1. Rb3Sb7 (R3m): HSE06 calculated band gap 1.13 eV
2. Ti2VH6 (I4/mmm): r2SCAN largest atomic moment 1.12 μB, magnetisation 0.31 T, size of the spin polarisation at Fermi level 20 %, lead of parallel spins over the best other order 7 meV per magnetic atom
3. NaMo2O4 (C2/m): r2SCAN formation energy -2.05 eV/atom
4. Cs3Bi (P213): PBE calculated band gap 0.21 eV [expt.: Cs3Bi (phase not stated): band gap = 0.5 eV]
5. Sc2OCl (P-3m1): HSE06+D3 magnetic moment 0.00 μB/atom
6. GdMgSn (I4/mmm): r2SCAN largest atomic moment 7.21 μB, magnetisation 0.00 T, size of the spin polarisation at Fermi level 0.0 %, lead of parallel spins over the best other order -25 meV per magnetic atom
7. FeCrVO7 (R3): PBE+U density 2.56 g/cm³
8. CsPdF5 (P21): r2SCAN+rVV10 formation energy -2.06 eV/atom
9. LiFeF4 (I41/a): r2SCAN+U volume 10.2 Å³/atom
10. Li2Ni3Co2O8 (P-1): r2SCAN magnetic moment 0.00 μB/atom
11. LaMg3Sb3 (P63/mmc): r2SCAN+rVV10 volume 30.9 Å³/atom
12. Pt7ZnSi (Amm2): r2SCAN volume 15.2 Å³/atom